DFT results

CN4Ta5 (R-3m, No. 166) (at 1.5 GPa) was studied in GGA-PBEsol, where its density of states within about 0.2 eV of the Fermi level equals 0.372 states/eV per atom.
boron antimonide (P63/mmc, No. 194) was studied in rev-vdW-DF2, where its density equals 4.748 g/cm³, its mean distance to the nearest neighbour equals 2.151 Å, its lattice constant a equals 3.726 Å and its mean distance from the Sb site to its 3 nearest neighbours equals 2.151 Å.
Bi2CaCu2O8Sr2 (Bi2212) (I4/mmm, No. 139) (at 3 GPa) was studied in PBE+D3(BJ), where its change in volume equals -3.124 %.
Within GGA-PBE, Pb4Zn2SeTe5 (Pm) is found to have a mean electron mass of 0.39 m_e.
Ag3Cu2GaNi2 (Pmmm, No. 47) (-3% biaxial strain in the (001) plane) was studied in GGA-PBE, where its longest distance from Cu to its first shell of neighbours equals 2.754 Å.
Within GGA-PBEsol, Pb3HgSTe3 (P3m1) is found to have a density of 6.955 g/cm³, a mean distance to the nearest neighbour of 2.972 Å, a lattice constant a of 5.206 Å, a lattice constant c of 12.58 Å and a mean distance from the Pb site to its first shell of neighbours of 3.021 Å.
GeSi11 (Pmm2, No. 25) (+3% uniaxial strain along [010]) was studied in r²SCAN, where its lowest optical phonon at the zone centre (negative if imaginary) equals 100.5 cm⁻¹.
Within PBE+D4, BiSe3 (R3m, No. 160) is found to have a calculated band gap of 0.00 eV.
SrCaRu2O6 (I-42m) (+3% biaxial strain in the (001) plane, other dimensions held) was studied in SevenNet-l3i5 (machine-learned potential), where its energy relative to the unstrained cell equals 22.02 meV/atom and its mean in-plane stress, positive in tension equals 9.402 GPa.
Within GGA-PBEsol, bismuth arsenate (Cmmm, No. 65) is found to have a bulk modulus of 161 GPa.
A sheet of WMoSe4 was studied in GGA-PBE, where its ionization energy equals 5.22 eV.
silicon carbide (P63/mmc, No. 194) was studied in GGA-PBEsol, where its density equals 3.995 g/cm³, its mean distance to the nearest neighbour equals 2.028 Å, its lattice constant a equals 2.852 Å, its lattice constant c equals 4.733 Å and its shortest distance from Si to another atom equals 2.028 Å. Measurements on SiC (phase not stated) find a density of 3180 kg/m³, or 3.18 g/cm³.
ordered Ga0.5Al0.5As (P3m1, No. 156) was studied in GGA-PBEsol, where its volume equals 22.8 Å³/atom.
F6LiRb2Rh (P-3m1, No. 164) was studied in PET-MAD-S 1.6 (machine-learned potential), where its volume equals 15.3 Å³/atom.
F4Ge3P4Zn3 (Imm2, No. 44) was studied in GGA-PBE, where its density equals 3.794 g/cm³, its mean distance to the nearest neighbour equals 2.131 Å, its lattice constant a equals 7.594 Å, its lattice constant b equals 7.702 Å, its lattice constant c equals 9.188 Å and its mean distance from the F site to its first shell of neighbours equals 2.264 Å.
Within PET-MAD-S 1.6 (machine-learned potential), CdNa2Pb (F-43m, No. 216) is found to have a longitudinal speed of sound in a polycrystal of 2.767 km/s, a transverse speed of sound in a polycrystal of 1.543 km/s and an elastic Debye temperature of 175.2 K.